Simulation summary

We ran r2SCAN+rVV10 with HSE06 band edges on Cu on W's site in 2H-WSe2 (P63/mmc) (in the growth that favours it most) and found that its energy of formation for net charge +1 with the electron chemical potential at the VBM is 3.13 eV, its energy of formation for net charge 0 with the electron chemical potential at the VBM is 3.19 eV, its energy of formation for net charge -1 with the electron chemical potential at the VBM is 3.87 eV, its energy of formation for net charge -2 with the electron chemical potential at the VBM is 4.93 eV, its energy of formation for net charge -3 with the electron chemical potential at the VBM is 6.55 eV and its energy of formation for net charge -4 with the electron chemical potential at the VBM is 8.59 eV.
When neodymium incorporated on the strontium sublattice (NdSr) in strontium copper antimonide SrCuSb (P63/mmc) (in the growth that favours it most) is calculated with r2SCAN+rVV10 with HSE06 band edges, the energy of formation for net charge +1 with the electron chemical potential at the VBM is 0.70 eV and the energy of formation for net charge 0 with the electron chemical potential at the VBM is 0.94 eV.
When nitrogen incorporated on the sulfur sublattice (N_{S}) in sulvanite Cu3VS4 (P-43m) (in the growth that favours it most) is calculated with r2SCAN with HSE06 band edges (remark: further charges may be stable), the energy of formation for net charge 0 with the electron chemical potential at the VBM is 2.25 eV and the energy of formation for net charge -1 with the electron chemical potential at the VBM is 3.16 eV.
We ran r2SCAN with HSE06 band edges on interstitial H in Sr2ZnWO6 (P21/c) (in the growth that favours it most) (remark: The perfect crystal gains by a distortion that a defect or a carrier set off in another calculation, so it is probably unstable at 0 K, and these numbers are for the undistorted form) and found that its energy of formation for net charge +1 with the electron chemical potential at the VBM is -1.68 eV, its energy of formation for net charge 0 with the electron chemical potential at the VBM is 1.98 eV and its energy of formation for net charge -1 with the electron chemical potential at the VBM is 6.50 eV.
We ran r2SCAN with HSE06 band edges on fluorine incorporated on the sulfur sublattice (FS) in Mg3SeS2 (Immm) (in the growth that favours it most) (remark: further charges may be stable) and found that its energy of formation for net charge +1 with the electron chemical potential at the VBM is -1.33 eV and its energy of formation for net charge -1 with the electron chemical potential at the VBM is 5.27 eV.
We ran r2SCAN with HSE06 band edges on N on S's site in Ag3Cu3P2S8 (P1) (site 1a at 0.4 0.5 0.78, in the growth that favours it most) and found that its energy of formation for net charge 0 with the electron chemical potential at the VBM is 2.70 eV and its energy of formation for net charge -1 with the electron chemical potential at the VBM is 2.83 eV.
When nitrogen incorporated on the selenium sublattice (NSe) in cadmoselite (CdSe) (in the growth that favours it most) is calculated with r2SCAN+rVV10 with HSE06 band edges (remark: further charges may be stable), the energy of formation for net charge +3 with the electron chemical potential at the VBM is 4.00 eV, the energy of formation for net charge +2 with the electron chemical potential at the VBM is 3.75 eV, the energy of formation for net charge +1 with the electron chemical potential at the VBM is 3.83 eV, the energy of formation for net charge 0 with the electron chemical potential at the VBM is 3.54 eV and the energy of formation for net charge -1 with the electron chemical potential at the VBM is 3.72 eV.
When an oxygen interstitial (O_{i}) in PrOBr (P4/nmm) (in the growth that favours it most) is calculated with r2SCAN+rVV10 with HSE06 band edges (remark: further charges may be stable), the energy of formation for net charge +2 with the electron chemical potential at the VBM is 1.79 eV, the energy of formation for net charge +1 with the electron chemical potential at the VBM is 2.03 eV, the energy of formation for net charge 0 with the electron chemical potential at the VBM is 2.21 eV, the energy of formation for net charge -1 with the electron chemical potential at the VBM is 5.07 eV and the energy of formation for net charge -2 with the electron chemical potential at the VBM is 8.38 eV.
We ran r2SCAN with HSE06 band edges on fluorine incorporated on the sulfur sublattice (FS) in kesterite Cu2ZnSnS4 (in the growth that favours it most) (remark: further charges may be stable) and found that its energy of formation for net charge +1 with the electron chemical potential at the VBM is 0.59 eV and its energy of formation for net charge -1 with the electron chemical potential at the VBM is 2.24 eV.
When vanadium incorporated on the aluminum sublattice in Al7BN8 (Cm) (site 4b at 0.34 0.24 0.17, in the growth that favours it most) is calculated with r2SCAN with HSE06 band edges, the energy of formation for net charge +2 with the electron chemical potential at the VBM is -3.45 eV, the energy of formation for net charge 0 with the electron chemical potential at the VBM is 1.46 eV, the energy of formation for net charge -1 with the electron chemical potential at the VBM is 5.69 eV, the energy of formation for net charge -2 with the electron chemical potential at the VBM is 10.53 eV and the energy of formation for net charge -3 with the electron chemical potential at the VBM is 15.93 eV.
When a missing magnesium atom (VMg) in magnesium boride MgB7 (Imma) (site 4e at 0 0.25 0.63, in the growth that favours it most) is calculated with r2SCAN with HSE06 band edges, the energy of formation for net charge 0 with the electron chemical potential at the VBM is 1.20 eV, the energy of formation for net charge -1 with the electron chemical potential at the VBM is 1.90 eV and the energy of formation for net charge -2 with the electron chemical potential at the VBM is 2.97 eV.
We ran r2SCAN with HSE06 band edges on lanthanum incorporated on the strontium sublattice (LaSr) in strontium hafnium tin oxide Sr4Hf3SnO12 (P-1) (site 2i at 0.5 0.03 0.25, in the growth that favours it most) and found that its energy of formation for net charge +1 with the electron chemical potential at the VBM is -3.20 eV and its energy of formation for net charge -1 with the electron chemical potential at the VBM is 7.14 eV.